Simulation summary

We ran WC on CaZn2Al2 [I4/mmm] and found that its ΔHf is -0.30 eV atom⁻¹.
We ran HSE06 on calcium nickel boride (CaNi2B2) [#15] (remark: doubtful: it includes the strain energy of another functional's geometry) and found that its ΔHf is -0.34 eV atom⁻¹.
When vanadium tin tantalum sulfide (VSnTaS6) [#156] is calculated with rVV10, the ΔHf is -0.81 eV atom⁻¹.
We ran rVV10 on TiHf2S3Se3 [#156] and found that its ΔHf is -1.40 eV atom⁻¹.
We ran MACE-MPA-0 (machine-learned potential) on Al2In2NP2As [Pm] and found that its ΔHf is -0.40 eV atom⁻¹.
We ran r2SCAN on cadmium mercury telluride (CdHg2Te3) [#156] and found that its ΔHf is -0.32 eV atom⁻¹.
We ran AM05 on Cd3Sn2Se2Te3 [#160] (remark: doubtful: it includes the strain energy of another functional's geometry) and found that its ΔHf is -0.33 eV atom⁻¹.
When GaHg2CuTeS3 [#8] is calculated with optPBE-vdW, the ΔHf is -0.32 eV atom⁻¹.